- InGaMgO4 [R3m], -0.8% biaxial strain in the (0001) plane: revTPSS energy relative to the unstrained cell 1.459 meV/atom, mean in-plane stress, positive in tension -2.169 GPa